SiCO4 (P2) by DFT-PBEsol => lowest zone-centre optic mode frequency (negative when imaginary) 93.16 cm-1
Ir-Cu-Ni compound IrCu2Ni (P3m1, #156) by DFT-PBE => atomic volume 12.7 Å3/atom